DFT results

Q: What does r2SCAN on r2SCAN+rVV10 geometries give for a freestanding (110)-oriented monoclinic ZrO2 (P21/c) thin film with a thickness of 8 cation layers (ε_∥ = -1.5% (biaxial), no surface passivation) (remark: not checked against measurements)?
A: The surface energy per unit area (mean of both faces, relative to the equally strained crystal) is 1.56 J/m^2, the relative energy (unstrained monoclinic P21/c bulk taken as zero) is 479.0 meV per cation, the energy of the equally strained parent crystal relative to the unstrained bulk monoclinic (P21/c) phase is 23.3 meV per cation and the magnitude of the vacuum potential step across the slab is 0.00 eV.

Task: estimate the r2SCAN+rVV10 result for a free-standing Hf0.5Zr0.5O2 slab (parent phase: tetragonal P42/nmc, orientation: (101), cation layers: 5) (hkl for a 3.6 × 3.6 × 5.2 Å cell, Hf/Zr planes alternating, 1 × (O → 2 F) per face per 45 Å²) (remark: not checked against measurements).
Answer: surface energy per unit area (mean of both faces, relative to the crystal and free HF and H2O at 0 K) 0.57 J/m^2, relative energy (references: monoclinic P21/c bulk, free HF and free H2O, 0 K) 256.3 meV per cation, bulk energy difference ΔE, parent phase minus monoclinic (P21/c) phase 94.9 meV per cation, surface reaction energy for HF on the bare film, per O swapped for 2 F with H2O eliminated (negative if downhill) -2.627 eV, magnitude of the vacuum potential step across the slab 0.03 eV and ionisation potential shift relative to the clean slab (measured from the bulk valence band maximum, averaged over the two faces) 0.78 eV

Task: estimate the LDA on r2SCAN+rVV10 geometries result for a free-standing (100) slab of antipolar orthorhombic (Pbca) HfO2 with 6 cation layers (planes indexed using lattice constants 10.0, 5.2, 5.0 Å, after adsorption of 4 H2O on each face of the 26 Å² cell) (remark: the same calculation in r2SCAN+rVV10 missed its lab check).
Answer: surface energy per unit area (mean of both faces, relative to the crystal and free H2O at 0 K) -1.81 J/m^2 and adsorption energy per H2O relative to the bare film (negative if favorable) -1.633 eV